Calculated properties

We ran r²SCAN+U on Ca2V3O8 (space group C2/m) and found that its energy of a vacancy of O in a face is 3.41 eV.

When rhombohedral molybdenum sesquioxide (Mo2O3) (space group R-3c) (element: O, face: (0 1 2)) is calculated with r²SCAN+U, the energy of a vacancy of O in a face is 4.84 eV.

We ran r2SCAN on tetragonal potassium monouranate (K2UO4) (space group I4/mmm) and found that its energy of a vacancy of O in a face is 4.29 eV.

When rhombohedral SrNi2(AsO4)2 (space group R-3) is calculated with r²SCAN+U, the energy of a vacancy of O in a face is 2.62 eV.

We ran r²SCAN+U on monoclinic RbGdW2O8 (space group C2/c) and found that its energy of a vacancy of O in a face is 4.71 eV.

When trigonal Ti2V4O9 (space group P-3c1) is calculated with r²SCAN+U, the energy of a vacancy of O in a face is 5.80 eV.

When perovskite DyVO3 is calculated with r²SCAN+U, the energy of a vacancy of O in a face is 5.20 eV.

We ran r2SCAN on orthorhombic Lu2ZrO5 (space group Cmcm) and found that its energy of a vacancy of O in a face is 6.63 eV.

We ran r²SCAN+U on orthorhombic barium metavanadate (BaV2O6) (space group C222) (element: O, face: (0 0 1)) and found that its energy of a vacancy of O in a face is 2.76 eV.

When monoclinic Li2Ni3AlO6 (space group C2) is calculated with r2SCAN, the energy of a vacancy of O in a face is 2.73 eV.

We ran r²SCAN+U on triclinic Li2NiW2O8 (space group P-1) and found that its energy of a vacancy of O in a face is 4.65 eV.

We ran r²SCAN+U on trigonal Sc4V2O9 (space group P-3c1) and found that its energy of a vacancy of O in a face is 5.62 eV.

We ran r2SCAN on trirutile Cr2WO6 (element: O) and found that its energy of a vacancy of O in a face is 2.89 eV.

When LiNi2O4 (space group Imma) is calculated with r²SCAN+U, the energy of a vacancy of O in a face is 1.18 eV.

When orthorhombic Bi2GeO5 (space group Cmc2_1) (element: O, face: (3 1 0)) is calculated with r²SCAN+rVV10, the energy of a vacancy of O in a face is 1.76 eV.

When LiMnSi2O6 (space group P-1) is calculated with r²SCAN+U, the energy of a vacancy of O in a face is 4.53 eV.

When α-MnMoO4 (space group C2/m) is calculated with r²SCAN+U, the energy of a vacancy of O in a face is 4.50 eV.

When monoclinic V5O12 (space group P2_1/c) is calculated with r²SCAN+U, the energy of a vacancy of O in a face is 1.34 eV.

When ilmenite cadmium metastannate (space group R-3) (element: O, face: (0 1 2)) is calculated with r2SCAN, the energy of a vacancy of O in a face is 2.21 eV.

We ran r²SCAN+U on BaMg2V2O8 (space group I41/acd) (element: O) and found that its energy of a vacancy of O in a face is 4.24 eV.

We ran r2SCAN on orthorhombic yttrium orthochromite (YCrO3) (space group Pnma) and found that its energy of a vacancy of O in a face is 4.54 eV.

We ran r²SCAN+U with 3 eV on V on CuV2O6 (space group P-1) (element: O, u: V 3) and found that its energy of a vacancy of O in a face is 2.52 eV.

When MgTa2O6 (space group P42/mnm) is calculated with r2SCAN, the energy of a vacancy of O in a face is 6.26 eV.

When monoclinic SnMo5O8 (space group P2_1/c) is calculated with r²SCAN+U, the energy of a vacancy of O in a face is 3.75 eV.